Calculated properties

O vacancy with added H and OH near the interface of nitrided SiO2 on the polar faces of 4H-SiC, nitrided SiO₂/4H-SiC(0001) Si-face interface 1, 0.9 Å into the amorphous SiO₂; r2SCAN (remark: one site in one model; a lower structure may be missing; not checked against measurements); passivation reaction energy (negative if exothermic) exchanging atoms with H2 molecules and O2 molecules (Fermi level at mid-gap of 4H-SiC) -4.66 eV; passivation reaction energy (negative if exothermic) from H2O (Fermi level at mid-gap of 4H-SiC) -2.17 eV